| Compound | Symmetry | Method | Mean atomic volume [A^3/atom] |
|---|---|---|---|
| monoclinic CuFeMo2O8 | C2/c | r²SCAN+U | 14 |